{"formula": "InAsSe3S", "sg": "P1", "xc": "r2SCAN+rVV10", "shear modulus [GPa]": 11.7, "modulus of elasticity in tension [GPa]": 30.0, "negative ratio of transverse to axial strain": 0.28, "mass density [g/cm^3]": 4.56, "hydrostatic bulk modulus [GPa]": 21.8, "Ranganathan–Ostoja-Starzewski anisotropy index": 2.6}
{"formula": "TiV2Te6", "sg": "P-1", "xc": "r2SCAN+rVV10", "B0 [GPa]": 30}